HgPb3SeTe3 [Amm2] | DFT-PBEsol (remark: doubtful: the gap is so narrow that the bands may be crossed or inverted) | calculated band gap 0.02 eV
YAl3Hf2N4 [Cm] | r²SCAN+D3(BJ) | ΔE_f -1.15 eV per atom
ordered In0.5Ga0.5As0.25Sb0.75 [Pmm2] | SG4 | Debye temperature from elastic constants 219.2 K
AuInPd2 [Pmm2] | DFT-HSE06 | calculated band gap 0.00 eV
MgCaGe [F-43m] | HSEsol | calculated lowest direct bandgap 1.688 eV
AlMn [Pm-3m], -1% (111) biaxial strain | DFT-HSE06 | density of states N(E) averaged over approximately E_F ± 0.2 eV 0.314 states/eV per atom | spin polarisation in the vicinity of the Fermi level -54.83 % | largest local spin magnetic moment μ_spin 3.885 μ_B | direction-averaged in-plane stress σ_ip (positive for tension) -2.882 GPa [lab value: unstrained AlMn (τ, P4/mmm): ordered moment = 1.94 μB (for Mn)]
MoV3 [P4/mmm] | DFT (LDA) | density of states N(E) averaged over approximately E_F ± 0.2 eV 1.391 states/eV per atom | avg. Fermi velocity v_F 3.895 10⁵ m/s
WHf3Ti2C3 [P3m1] | rev-vdW-DF2 | volume per atom 14.5 Å^3/atom
TaLaCa2O6 [C2/m] | DD-r²SCANH+SOC | calculated lowest direct bandgap 6.156 eV
Ga2InNaS4 [I4/m] | MS1 | volume per atom 24.2 Å^3/atom
TlLaK2I6 [R3] | PET-OMAD-S (machine-learned potential) | volume per atom 47.2 Å^3/atom
Li2Be2PAs [P4mm] | DFT-HSE06 | ΔE_f -0.62 eV per atom
BeSnSeTe [P63mc] | BEEF-vdW | directional harmonic mean hole mass ⟨1/m_h*⟩⁻¹ 0.376 m₀ | arithmetic mean of the Voigt and Reuss shear moduli 10.38 GPa | E_VRH 25.78 GPa | C11 79.52 GPa | C12 18.59 GPa
RhNaCs2F6 [Fm-3m], +3% (001) biaxial strain | DFT-r2SCAN | calculated lowest direct bandgap 2.489 eV
Ag4TiMg3 [P4/mmm], keeping the Mg3ScAg4 lattice | SOGGA | density of states N(E) averaged over approximately E_F ± 0.2 eV 0.622 states/eV per atom
CuAuAl4 [I422] | DFT-r2SCAN | lowest Γ-point phonon frequency excluding acoustic modes (imaginary reported as negative) 86.31 1/cm
NiLa2Te [R-3m], keeping the La2PtTe lattice | HSE03 | calculated band gap 0.00 eV
ZnPt6Sc [P4/mmm] | DFT-PBEsol | volume per atom 15.0 Å^3/atom
Zn7P [Fm-3m] | MS2 (remark: doubtful: it includes the strain energy of another functional's geometry) | ΔE_f 0.12 eV per atom
W2SiGe3 [C2] | WC (remark: doubtful: it includes the strain energy of another functional's geometry) | ΔE_f 0.08 eV per atom
GaCu2Mg [P4/mmm], +2.4% shear deformation between [100] and [001] | SevenNet-l3i5 (machine-learned potential) (remark: doubtful: it relaxed to a cell whose proportions differ from the given one's by over 8%) | total energy per atom referenced to zero strain 0.899 meV atom⁻¹ | τ_shear 0.843 GPa
AuAgRh2Hf8 [I4/mmm], under biaxial strain of -3% in the (110) plane, other dimensions fixed | DFT-PBEsol (remark: without LO-TO splitting) | highest Γ-point phonon frequency 191 1/cm
CuKCs4O2S [P4/mmm] | MS0 (remark: doubtful: it includes the strain energy of another functional's geometry) | ΔE_f -1.11 eV per atom
Na2Ga2O2SSe [Pm] | DFT-PBEsol (remark: without LO-TO splitting) | highest Γ-point phonon frequency 686 1/cm
PtF2Br2 [Cmmm] | HSE06+D3(BJ) | calculated lowest direct bandgap 1.992 eV | arithmetic mean of the Voigt and Reuss shear moduli 17.67 GPa | E_VRH 44.26 GPa | ν_H 0.252
ordered Cs0.5K1.5AuAs [Pm] | MACE-MPA-0 (machine-learned potential) | bulk modulus K 18 GPa
NbCa5O6 [C2/m] | DFT-r2SCAN | volume per atom 13.0 Å^3/atom
Ge6SiO8 [F-43m], keeping the Sn6SiO8 lattice | DFT-HSE06 | calculated band gap 3.84 eV
MgRbSbI6 [P312] | r²SCAN-L | conduction-band effective mass 1.34 m₀
Al6Ga2Mn [P-62m] | PET-OMat-S (machine-learned potential) | volume per atom 16.0 Å^3/atom
ordered Ga2SeTe0.5S1.5 [P1] | DFT-PBEsol | conduction-band effective mass 0.17 m₀
Ru6NbTi [P4/mmm] | PET-MAD-S 1.6 (machine-learned potential) | volume per atom 14.3 Å^3/atom